Simulation summary

tetragonal NbZrC2 (P4/nmm) | SevenNet-l3i5 (machine-learned potential) | Hill-averaged shear modulus GH 155.7 GPa | modulus of elasticity (Hill average) 386.1 GPa | elastic stiffness coefficient c11 449.6 GPa | elastic stiffness coefficient c12 195.5 GPa | elastic stiffness coefficient c13 95.67 GPa | elastic stiffness coefficient c33 551.8 GPa [measured: Zr0.5Nb0.5C (alloy, Fm-3m): Young's modulus = 451 GPa (before irradiation)]
L12 Co3Pt | SevenNet-l3i5 (machine-learned potential) | Hill-averaged shear modulus GH 99.87 GPa | modulus of elasticity (Hill average) 257.9 GPa | elastic stiffness coefficient c11 288.5 GPa | elastic stiffness coefficient c12 164.2 GPa | elastic stiffness coefficient c44 137.2 GPa | Poisson's ratio from the Hill-averaged bulk and shear moduli 0.291
tetragonal ScAlN2 (P-4m2) | PET-MAD-S 1.6 (machine-learned potential) | Hill-averaged shear modulus GH 68.39 GPa | modulus of elasticity (Hill average) 180.5 GPa | elastic stiffness coefficient c11 297.4 GPa | elastic stiffness coefficient c12 60.37 GPa | elastic stiffness coefficient c13 139.9 GPa | elastic stiffness coefficient c33 227.9 GPa
tetragonal Mn6AlGaC2 (P4/mmm) | SevenNet-0 (machine-learned potential) | Hill-averaged shear modulus GH 39.87 GPa | modulus of elasticity (Hill average) 109.7 GPa | elastic stiffness coefficient c11 247.2 GPa | elastic stiffness coefficient c12 97.81 GPa | elastic stiffness coefficient c13 97.01 GPa | elastic stiffness coefficient c33 247.2 GPa
rhombohedral MgZnTe2 (R3m) | PET-MAD-S 1.6 (machine-learned potential) | Hill-averaged shear modulus GH 17.38 GPa | modulus of elasticity (Hill average) 45.52 GPa | elastic stiffness coefficient c11 67.14 GPa | elastic stiffness coefficient c12 26.82 GPa | elastic stiffness coefficient c13 23.90 GPa | elastic stiffness coefficient c33 75.25 GPa
B2 ScRh (Pm-3m) | r2SCAN meta-GGA | Hill-averaged shear modulus GH 58.42 GPa | modulus of elasticity (Hill average) 155.2 GPa | elastic stiffness coefficient c11 230.0 GPa | elastic stiffness coefficient c12 110.7 GPa | elastic stiffness coefficient c44 57.61 GPa | Poisson's ratio from the Hill-averaged bulk and shear moduli 0.328
Eu2TeSe (R-3m) | SevenNet-0 (machine-learned potential) | Hill-averaged shear modulus GH 20.49 GPa | modulus of elasticity (Hill average) 51.54 GPa | elastic stiffness coefficient c11 58.50 GPa | elastic stiffness coefficient c12 18.40 GPa | elastic stiffness coefficient c13 26.90 GPa | elastic stiffness coefficient c33 58.78 GPa
tetragonal niobium arsenide (NbAs) (I4_1md) | PET-MAD-S 1.6 (machine-learned potential) | Hill-averaged shear modulus GH 85.87 GPa | modulus of elasticity (Hill average) 217.4 GPa | elastic stiffness coefficient c11 257.3 GPa | elastic stiffness coefficient c12 134.4 GPa | elastic stiffness coefficient c13 107.5 GPa | elastic stiffness coefficient c33 198.2 GPa
tetragonal WMn (P4/mmm) | PET-OMat-S (machine-learned potential) | Hill-averaged shear modulus GH 44.44 GPa | modulus of elasticity (Hill average) 125.5 GPa | elastic stiffness coefficient c11 251.5 GPa | elastic stiffness coefficient c12 234.0 GPa | elastic stiffness coefficient c13 227.0 GPa | elastic stiffness coefficient c33 265.4 GPa
monoclinic HfV3C4 (C2/m) | GFN1-xTB (tight binding) | Hill-averaged shear modulus GH 106.3 GPa | modulus of elasticity (Hill average) 272.7 GPa | Poisson's ratio from the Hill-averaged bulk and shear moduli 0.283 | vL (polycrystal) 6.450 km s⁻¹ | isotropic aggregate VS 3.549 km s⁻¹ | Debye temperature (elastic) 559.4 K
sulvanite copper niobium sulfide | r2SCAN meta-GGA | Hill-averaged shear modulus GH 26.07 GPa | modulus of elasticity (Hill average) 64.84 GPa | elastic stiffness coefficient c11 97.13 GPa | elastic stiffness coefficient c12 14.62 GPa | elastic stiffness coefficient c44 19.01 GPa
TaAs (I41md) | PET-MAD-S 1.6+D3(BJ) (machine-learned potential) | Hill-averaged shear modulus GH 99.62 GPa | modulus of elasticity (Hill average) 247.3 GPa | elastic stiffness coefficient c11 291.9 GPa | elastic stiffness coefficient c12 110.9 GPa | elastic stiffness coefficient c13 101.0 GPa | elastic stiffness coefficient c33 234.4 GPa
hexagonal In2SeS (P-6m2) | SevenNet-0+D3(BJ) (machine-learned potential) | Hill-averaged shear modulus GH 14.80 GPa | modulus of elasticity (Hill average) 39.30 GPa | elastic stiffness coefficient c11 73.33 GPa | elastic stiffness coefficient c12 34.72 GPa | elastic stiffness coefficient c13 17.94 GPa | elastic stiffness coefficient c33 59.61 GPa
L12 Cu3Au (Pm-3m), on the lattice of Co3Au | EAM (force field) | Hill-averaged shear modulus GH 33.95 GPa | modulus of elasticity (Hill average) 91.99 GPa | elastic stiffness coefficient c11 124.2 GPa | elastic stiffness coefficient c12 96.37 GPa | elastic stiffness coefficient c44 60.75 GPa | Poisson's ratio from the Hill-averaged bulk and shear moduli 0.355 [measured: unstrained Cu3Au (L1_2, Pm-3m): C11 = 187 GPa (single crystal, 298 K); unstrained Cu3Au (Pm-3m): C44 = 66.3 GPa (single crystal); unstrained Cu3Au (fcc, Fm-3m): Young's modulus = 114.74 GPa (polycrystal); unstrained Cu3Au (fcc, Pm-3m): C12 = 138.3 GPa (single crystal, ordered)]
CaCl2 (Fm-3m) | DFT (PBE) | Hill-averaged shear modulus GH 12.57 GPa | modulus of elasticity (Hill average) 34.05 GPa | elastic stiffness coefficient c11 86.80 GPa | elastic stiffness coefficient c12 15.11 GPa | elastic stiffness coefficient c44 5.09 GPa
hexagonal Zn3PbTe4 (P6_3mc) | DFT (PBEsol) | Hill-averaged shear modulus GH 3.75 GPa | modulus of elasticity (Hill average) 10.92 GPa | elastic stiffness coefficient c11 48.42 GPa | elastic stiffness coefficient c12 32.28 GPa | elastic stiffness coefficient c13 35.51 GPa
rhombohedral CdMnSeTe (R-3m) | PET-OMat-S (machine-learned potential) (remark: doubtful: it relaxed to a cell whose proportions differ from the given one's by over 8%) | Hill-averaged shear modulus GH 21.65 GPa | modulus of elasticity (Hill average) 57.28 GPa | elastic stiffness coefficient c11 83.09 GPa | elastic stiffness coefficient c12 33.34 GPa | elastic stiffness coefficient c13 41.97 GPa | elastic stiffness coefficient c33 84.96 GPa
monoclinic ZrNb5 (P2/m) | MACE-MPA-0 (machine-learned potential) | Hill-averaged shear modulus GH 25.26 GPa | modulus of elasticity (Hill average) 71.61 GPa
Eu6AgIn (P-6m2) | PET-OMat-S (machine-learned potential) | Hill-averaged shear modulus GH 5.18 GPa | modulus of elasticity (Hill average) 14.26 GPa | elastic stiffness coefficient c11 25.05 GPa | elastic stiffness coefficient c12 16.90 GPa | elastic stiffness coefficient c13 13.82 GPa | elastic stiffness coefficient c33 35.60 GPa
Ti2Mo9Cu (C2/m) | SevenNet-0 (machine-learned potential) | Hill-averaged shear modulus GH 32.41 GPa | modulus of elasticity (Hill average) 92.59 GPa | Poisson's ratio from the Hill-averaged bulk and shear moduli 0.428 | vL (polycrystal) 5.331 km s⁻¹ | isotropic aggregate VS 1.885 km s⁻¹ | Debye temperature (elastic) 255.7 K
monoclinic In6AlN7 (C2/m) | SevenNet-l3i5 (machine-learned potential) | Hill-averaged shear modulus GH 69.68 GPa | modulus of elasticity (Hill average) 179.8 GPa | Poisson's ratio from the Hill-averaged bulk and shear moduli 0.290 | vL (polycrystal) 5.521 km s⁻¹ | isotropic aggregate VS 3.003 km s⁻¹ | Debye temperature (elastic) 429.8 K
cubic strontium (Sr) (Im-3m) | PET-OMAD-S (machine-learned potential) | Hill-averaged shear modulus GH 8.05 GPa | modulus of elasticity (Hill average) 19.62 GPa | elastic stiffness coefficient c11 15.67 GPa | elastic stiffness coefficient c12 9.59 GPa | elastic stiffness coefficient c44 15.09 GPa | Poisson's ratio from the Hill-averaged bulk and shear moduli 0.218 [measured: Sr (fcc, Fm-3m): Young's modulus = 16 GPa, Poisson's ratio = 0.28 (polycrystal, derived from measured elastic moduli); Sr (α (fcc), Fm-3m): shear modulus = 6.2 GPa]
Ba2NbSnO6 (P4/mmm) | SevenNet-l3i5 (machine-learned potential) | Hill-averaged shear modulus GH 78.66 GPa | modulus of elasticity (Hill average) 197.2 GPa | elastic stiffness coefficient c11 260.6 GPa | elastic stiffness coefficient c12 62.98 GPa | elastic stiffness coefficient c13 77.74 GPa | elastic stiffness coefficient c33 242.5 GPa
trigonal MnCoTe2 (P-3m1) | PET-OMat-S (machine-learned potential) | Hill-averaged shear modulus GH 29.57 GPa | modulus of elasticity (Hill average) 74.25 GPa | elastic stiffness coefficient c11 88.15 GPa | elastic stiffness coefficient c12 19.65 GPa | elastic stiffness coefficient c13 40.59 GPa | elastic stiffness coefficient c33 78.78 GPa